First-principles data

formula	space group	case	method	remark	EB(Te 3d) − EB(Te 3d, perfect crystal) [eV]
zinc-blende CdTe	F-43m, cubic	(V_{Cd}–Cl_{Te}) defect complex, charge -1, atom: Te with 3 Cd at 2.77 to 2.79 Å, 2.5 Å from the defect	PBEsol ΔSCF on r2SCAN geometries	such values missed their lab check, which had only other elements	-0.67